Task: estimate the optB88-vdW//r2SCAN+rVV10 result for the reaction Mo(CO)6 → Mo(CO)5* + CO at a full inhibitor layer of trimethoxy(phenyl)silane (bound by SiPh(OMe)3 + H* → SiC8H11O2* + CH4O; 2.1 per nm²), less one molecule per cell, on amorphous SiO2 with 4.1 OH per nm² (1.45 nm² cell) (remark: not checked against measurements; one patch of a glass that a learned potential made; the reference layer relaxed to a lower form; the slab has a lower form).
Answer: transition-state energy (relative to the separated reactants) 0.28 eV, activation barrier (from the adsorbed state) 1.24 eV, shift of the transition-state energy by the inhibitor (inhibited less uninhibited surface, each at its best site) 0.14 eV, reaction energy (from the separated reactants to the adsorbed products) -0.10 eV and reaction energy (from the separated reactants to the separated products) 0.07 eV

Task: estimate the optB88-vdW//r2SCAN+rVV10 result for the reaction HfCl4 → HfCl3* + Cl* at a full inhibitor layer of thiophene (bound by thiophene → C4H4S*; 2.5 per nm²) on pristine Ru(0001) (1.57 nm² cell) (remark: not checked against measurements; an unconfirmed saddle).
Answer: transition-state energy (relative to the separated reactants) -0.66 eV, activation barrier (from the adsorbed state) 0.30 eV and shift of the transition-state energy by the inhibitor (inhibited less uninhibited surface, each at its best site) 1.59 eV